DFT-PBEsol gives orthorhombic NbO₈SnZr₂ [Amm2, no. 38] a formation energy of -2.81 eV atom⁻¹. DFT-r2SCAN predicts that L12 Co₃Pt has a net magnetization of 1.57 μ_B/atom.